{"compound": "lanthanum tin arsenide La₈SnAs₅", "space_group": "I4̄, No. 82", "method": "r2SCAN+rVV10", "mean La Bader volume [Å^3]": 24.5, "mean Sn Bader volume [Å^3]": 39.5, "mean As Bader volume [Å^3]": 32.9}
{"compound": "strontium zinc cobalt fluoride SrZnCo₂F₈", "space_group": "P2/m, No. 10", "method": "r2SCAN+U", "mean Sr Bader volume [Å^3]": 16.3, "mean Zn Bader volume [Å^3]": 8.7, "mean Co Bader volume [Å^3]": 9.9, "mean F Bader volume [Å^3]": 14.3}
{"compound": "barium strontium vanadium oxide Ba₂SrV₂O₈", "space_group": "R3̄m, No. 166", "method": "r2SCAN", "mean Ba Bader volume [Å^3]": 22.2, "mean Sr Bader volume [Å^3]": 17.9, "mean V Bader volume [Å^3]": 7.3, "mean O Bader volume [Å^3]": 15.4}
{"compound": "Hf-Ti-Ni compound HfTiNi₄", "space_group": "F4̄3m, No. 216", "method": "r2SCAN", "mean Hf Bader volume [Å^3]": 13.5, "mean Ti Bader volume [Å^3]": 10.5, "mean Ni Bader volume [Å^3]": 13.3}
{"compound": "La-Y compound La₅Y₃", "space_group": "Cmmm, No. 65", "method": "r2SCAN", "mean La Bader volume [Å^3]": 37.3, "mean Y Bader volume [Å^3]": 33.2}
{"compound": "lithium orthotellurate (Li₆TeO₆)", "space_group": "R3̄, No. 148", "method": "r2SCAN", "mean Li Bader volume [Å^3]": 3.1, "mean Te Bader volume [Å^3]": 8.3, "mean O Bader volume [Å^3]": 16.2}
{"compound": "HgCdS2", "space_group": "Pmn21", "method": "r2SCAN+rVV10", "mean Hg Bader volume [Å^3]": 25.1, "mean Cd Bader volume [Å^3]": 20.5, "mean S Bader volume [Å^3]": 27.8}
{"compound": "Zr₃Fe₄Ge₂Si₂", "space_group": "Immm, No. 71", "method": "r2SCAN", "mean Zr Bader volume [Å^3]": 14.0, "mean Fe Bader volume [Å^3]": 13.1, "mean Ge Bader volume [Å^3]": 20.4, "mean Si Bader volume [Å^3]": 15.8}
{"compound": "V-Ru-Ir-Zn compound VRuIrZn", "space_group": "F4̄3m, No. 216", "method": "r2SCAN", "mean V Bader volume [Å^3]": 8.8, "mean Ru Bader volume [Å^3]": 15.9, "mean Ir Bader volume [Å^3]": 18.8, "mean Zn Bader volume [Å^3]": 9.9}
{"compound": "Nb-Cu-Sn compound Nb₂CuSn", "space_group": "P4/mmm, No. 123", "method": "r2SCAN", "mean Nb Bader volume [Å^3]": 16.3, "mean Cu Bader volume [Å^3]": 15.1, "mean Sn Bader volume [Å^3]": 21.0}
{"compound": "Ba-Mg-Zn compound Ba₂MgZn", "space_group": "P4/mmm, No. 123", "method": "r2SCAN", "mean Ba Bader volume [Å^3]": 33.8, "mean Mg Bader volume [Å^3]": 44.6, "mean Zn Bader volume [Å^3]": 38.4}
{"compound": "Rb2KCdF6", "space_group": "P21/c", "method": "r2SCAN", "mean Rb Bader volume [Å^3]": 27.0, "mean K Bader volume [Å^3]": 18.3, "mean Cd Bader volume [Å^3]": 12.7, "mean F Bader volume [Å^3]": 17.5}
{"compound": "NaRu(PO₄)₂", "space_group": "R3̄, No. 148", "method": "r2SCAN", "mean Na Bader volume [Å^3]": 11.3, "mean Ru Bader volume [Å^3]": 9.6, "mean P Bader volume [Å^3]": 2.9, "mean O Bader volume [Å^3]": 15.6}
{"compound": "Sc-Cu-Ga compound Sc₄CuGa₃", "space_group": "R3̄m, No. 166", "method": "r2SCAN", "mean Sc Bader volume [Å^3]": 12.0, "mean Cu Bader volume [Å^3]": 21.7, "mean Ga Bader volume [Å^3]": 25.5}
{"compound": "C₄H₇K₃O₁₂P₂", "space_group": "P1̄, No. 2", "method": "r2SCAN+rVV10", "mean K Bader volume [Å^3]": 20.3, "mean H Bader volume [Å^3]": 4.4, "mean C Bader volume [Å^3]": 6.2, "mean P Bader volume [Å^3]": 2.9, "mean O Bader volume [Å^3]": 17.4}
{"compound": "Ba2PtGa5", "space_group": "Cmcm", "method": "r2SCAN", "mean Ba Bader volume [Å^3]": 25.5, "mean Pt Bader volume [Å^3]": 30.8, "mean Ga Bader volume [Å^3]": 21.9}
{"compound": "titanium phosphide Ti₂P", "space_group": "I4/mmm, No. 139", "method": "r2SCAN", "mean Ti Bader volume [Å^3]": 11.2, "mean P Bader volume [Å^3]": 21.6}
{"compound": "Ce3Sn5", "space_group": "Cmcm", "method": "r2SCAN", "mean Ce Bader volume [Å^3]": 23.8, "mean Sn Bader volume [Å^3]": 31.0}
{"compound": "C₁₅H₂₆Br₂N₂Zn", "space_group": "P1, No. 1", "method": "r2SCAN+rVV10", "mean N Bader volume [Å^3]": 8.4, "mean H Bader volume [Å^3]": 6.5, "mean Zn Bader volume [Å^3]": 11.9, "mean C Bader volume [Å^3]": 7.6, "mean Br Bader volume [Å^3]": 41.4}
{"compound": "TiNbVSn", "space_group": "F-43m", "method": "r2SCAN", "mean Ti Bader volume [Å^3]": 11.8, "mean Nb Bader volume [Å^3]": 20.0, "mean V Bader volume [Å^3]": 13.6, "mean Sn Bader volume [Å^3]": 23.8}
{"compound": "C₁₂H₁₀Eu₂O₁₆", "space_group": "P1̄, No. 2", "method": "r2SCAN+rVV10", "mean Eu Bader volume [Å^3]": 14.6, "mean H Bader volume [Å^3]": 2.6, "mean C Bader volume [Å^3]": 7.6, "mean O Bader volume [Å^3]": 15.5}
{"compound": "Sr2TeSe5", "space_group": "P21212", "method": "r2SCAN+rVV10", "mean Sr Bader volume [Å^3]": 18.7, "mean Te Bader volume [Å^3]": 23.2, "mean Se Bader volume [Å^3]": 31.2}
{"compound": "C6H6AgClN4O4", "space_group": "P-1", "method": "r2SCAN+rVV10", "mean Ag Bader volume [Å^3]": 21.4, "mean C Bader volume [Å^3]": 9.4, "mean O Bader volume [Å^3]": 16.8, "mean N Bader volume [Å^3]": 12.1, "mean H Bader volume [Å^3]": 5.0, "mean Cl Bader volume [Å^3]": 5.5}
{"compound": "silver mercury iridium fluoride Ag₂HgIrF₈", "space_group": "P2/m, No. 10", "method": "r2SCAN", "mean Ag Bader volume [Å^3]": 19.4, "mean Hg Bader volume [Å^3]": 20.9, "mean Ir Bader volume [Å^3]": 12.4, "mean F Bader volume [Å^3]": 13.8}
{"compound": "Cs3AcSc2Te6", "space_group": "C2/m", "method": "r2SCAN+rVV10", "mean Cs Bader volume [Å^3]": 40.1, "mean Sc Bader volume [Å^3]": 12.5, "mean Ac Bader volume [Å^3]": 27.2, "mean Te Bader volume [Å^3]": 49.0}
{"compound": "CaAsP", "space_group": "C2, No. 5", "method": "r2SCAN", "mean Ca Bader volume [Å^3]": 14.5, "mean As Bader volume [Å^3]": 27.7, "mean P Bader volume [Å^3]": 26.5}
{"compound": "silver scandium protactinium sulfide AgScPaS₄", "space_group": "Imma, No. 74", "method": "r2SCAN", "mean Ag Bader volume [Å^3]": 23.2, "mean Sc Bader volume [Å^3]": 10.2, "mean Pa Bader volume [Å^3]": 20.2, "mean S Bader volume [Å^3]": 28.7}
{"compound": "Nb-W-Cr compound NbW₄Cr", "space_group": "P4/mmm, No. 123", "method": "r2SCAN", "mean Nb Bader volume [Å^3]": 13.7, "mean W Bader volume [Å^3]": 17.0, "mean Cr Bader volume [Å^3]": 11.3}
{"compound": "samsonite (Ag₄MnSb₂S₆)", "method": "r2SCAN", "mean Ag Bader volume [Å^3]": 20.2, "mean Mn Bader volume [Å^3]": 11.8, "mean Sb Bader volume [Å^3]": 22.8, "mean S Bader volume [Å^3]": 24.0}
{"compound": "CaAu10Zn2", "space_group": "Fmmm", "method": "r2SCAN", "mean Ca Bader volume [Å^3]": 13.8, "mean Au Bader volume [Å^3]": 20.2, "mean Zn Bader volume [Å^3]": 11.4}
{"compound": "potassium strontium zirconium selenide K₂SrZrSe₄", "space_group": "P2/m, No. 10", "method": "r2SCAN+rVV10", "mean K Bader volume [Å^3]": 21.7, "mean Sr Bader volume [Å^3]": 18.7, "mean Zr Bader volume [Å^3]": 14.2, "mean Se Bader volume [Å^3]": 38.8}
{"compound": "Sr-Ni-In compound SrNi₅In", "space_group": "R3̄m, No. 166", "method": "r2SCAN", "mean Sr Bader volume [Å^3]": 15.8, "mean Ni Bader volume [Å^3]": 13.8, "mean In Bader volume [Å^3]": 19.2}